Computed values

Calculations on the (11-20) Sc$_{2}$CSe surface (R3m) (9.5 Å slab) with r2SCAN yield a theoretical smallest direct gap of 1.095 eV.
With LDA, we obtain for the (111) Ge surface (hydrogen-terminated film, 6.6 Å thick) a theoretical smallest direct gap of 0.899 eV.
With HSE06@PBE, we obtain for 2H-ZnSe a theoretical smallest direct gap of 2.357 eV. Measurements on it find a band gap of 2.8 eV (wurtzite, 300 K, direct).
With PBE, we obtain for the (100) SiWO$_{4}$ surface (Cmmm) (6.4 Å slab) (remark: doubtful: the gap is so narrow that the bands may be crossed or inverted) a theoretical smallest direct gap of 0.223 eV.
Calculations on the (11-20) Zn$_{2}$CdMg$_{2}$S$_{5}$ surface (R3m) (7.9 Å slab) with HSEsol yield a theoretical smallest direct gap of 3.534 eV.
Calculations on a sheet of HfZrS2Se2 (Cm) (1 layer) with HSE06@PBE yield a theoretical smallest direct gap of 1.509 eV.
With r²SCAN+D4, we obtain for the (11-20) surface of HgZnSeTe (P3m1) (8.5 Å film) a theoretical smallest direct gap of 1.524 eV.
With HSE03, we obtain for a (110) slab of InAs (thickness: approx. 9 Å) a theoretical smallest direct gap of 1.361 eV.